{"compound": "the reactant complex of the gas-phase protolysis Ti(OH)3Br + H2O → Ti(OH)4 + HBr", "system": "singlet", "method": "ωB97X-D3(BJ)", "Ti-Br distance (bond that the reaction breaks) [Å]": 2.43, "Ti-Br Mayer bond order (bond that the reaction breaks)": 0.89, "H-O distance (bond that the reaction breaks) [Å]": 0.97, "H-O Mayer bond order (bond that the reaction breaks)": 0.95, "Ti-O distance (bond that the reaction forms) [Å]": 2.39, "Ti-O Mayer bond order (bond that the reaction forms)": 0.30}
{"compound": "pre-reactive complex in the gas-phase insertion reaction of TiBr4 with SiHCl to give Ti(SiHBrCl)Br3", "system": "2S+1 = 1", "method": "ωB97X-D3(BJ)", "Ti-Br distance (bond that the reaction breaks) [Å]": 2.47, "Ti-Br Mayer bond order (bond that the reaction breaks)": 0.77, "Ti-Si distance (bond that the reaction forms) [Å]": 3.12, "Ti-Si Mayer bond order (bond that the reaction forms)": 0.27, "Si-Br distance (bond that the reaction forms) [Å]": 2.46, "Si-Br Mayer bond order (bond that the reaction forms)": 0.65}